DFT results

When AmPuBa₂O₆ (Fm3̄m) is calculated with r2SCAN meta-GGA, the mean electron effective mass is 3.20 m_e.
When Zn₂AgCu (P4/mmm) is calculated with r2SCAN meta-GGA, the mean Bader charge (Cu) is -0.21 e, the mean Bader charge (Ag) is -0.25 e and the mean Bader charge (Zn) is 0.23 e.
We ran r²SCAN+U on NiCr₂Ti₃P₆O₂₄ (P1) and found that its net magnetic moment is 0.28 μB/atom.
We ran r2SCAN meta-GGA on MoEuO₄F (P2₁/c) and found that its net magnetic moment is 0.86 μB/atom.